Calculated properties

Within r²SCAN, the (11-20) surface of Li2YO6I (R-3) (7.7 Å film) is found to have a calculated energy band gap of 1.34 eV.